1. an extra Sc atom in organosilicate glass (SiCOH) with one methyl group to each Si, charge 0, mean over cells' lowest sites: r²SCAN (remark: the glass is a bond-switching model) Bader charge of Sc 1.62 e, net spin moment 1 μB
2. cubic ZrC in #225, Sc diffusing by the vacancy mechanism, substituting for Zr, as a complex with a vacant Zr site: r²SCAN Bader charge of Sc (in the lowest state) 1.69 e, magnetic moment of Sc (in the lowest state) 0 μB, relaxation volume (in the lowest state) 2.4 Å³, shortest Sc-C distance (in the lowest state) 2.28 Å
3. Rh in Fm-3m, Sc migration by the vacancy mechanism, on Rh's site, paired with a vacancy of Rh: r²SCAN Bader charge of Sc (at the transition state) 1.59 e, magnetic moment of Sc (at the transition state) 0 μB, relaxation volume (at the transition state) 2.3 Å³, shortest Sc-Rh distance (at the transition state) 2.63 Å
4. cubic Sc2O3 in Ia-3, F on O's site next to a vacancy of O, charge -3: r²SCAN (remark: leaves out electrons in basins with no nucleus) Bader charge of Sc (one atom 4.1 Å from the defect's centre) 1.91 e, Bader charge of O (mean over 2 atoms 4.2 Å from the defect's centre) -1.40 e, Bader charge of Sc (one atom 4.4 Å from the defect's centre) 1.86 e, Bader charge of Sc (one atom 4.6 Å from the defect's centre) 1.92 e, Bader charge of Sc (one atom 5.4 Å from the defect's centre) 1.87 e, Bader charge of O (one atom 5.4 Å from the defect's centre) -1.39 e
5. 4H-SiC in P63mc, As on Si's site next to Sc on Si's site, 4H polytype, charge 0, on the Si site with 4 C at 1.89 to 1.90 Å and the Si site with 4 C at 1.88 to 1.89 Å, atom: Sc with 4 C at 2.10 to 2.17 Å, part of the defect: r²SCAN Bader charge of Sc (ground state) 1.71 e
6. hexagonal Re in #194, substitutional Sc atom (ScRe): r²SCAN Bader charge of Sc 1.49 e, magnetic moment of Sc 0 μB, relaxation volume 4.8 Å³, shortest Sc-Re distance 2.80 Å
7. cubic Mo3Al in #223, Sc at the Al position (ScAl): r²SCAN Bader charge of Sc 1.35 e, magnetic moment of Sc 0 μB, relaxation volume 5.9 Å³, shortest Sc-Mo distance 2.81 Å
8. orthorhombic Ni2Si in #62, Sc at the Ni position (ScNi), lowest-energy inequivalent site: r²SCAN Bader charge of Sc 1.50 e, magnetic moment of Sc 0 μB, relaxation volume 12.1 Å³, shortest Sc-Ni distance 2.59 Å, shortest Sc-Si distance 2.59 Å